Simulation summary

VCo (P4/mmm), (101) surface, no spin by DFT-PBE => WF 4.48 eV
ZrNi2As (Fm-3m), (100) surface, no spin by DFT-PBE => WF 3.93 eV
Pd4SrLi(131) (Cmmm) by DFT (LDA) => WF 4.16 eV
ZrAu2Hg (Fm-3m), (211) surface by DFT (r2SCAN) => WF 4.31 eV
RuLa2(100) (I4/mcm) by DFT-PBE => WF 2.45 eV
Os2CsB2(001) (I4/mmm) by r2SCAN+rVV10 => WF 1.40 eV
YReB2 (Pnma), (100) surface by r2SCAN+rVV10 => WF 2.80 eV
KTiO2 (R-3m), (0001) surface by DFT-PBE => WF 2.75 eV
ThCr2Si2-type Pd2BaAs2(103) (I4/mmm) by DFT (r2SCAN) => WF 3.43 eV
IrB2(114) (I4/mmm) by r2SCAN+rVV10 => WF 4.29 eV
β-MoGe2(110) (I4/mmm) by DFT-PBE => WF 4.23 eV
ZnIr(111) (Pm-3m) by DFT (r2SCAN) => WF 4.93 eV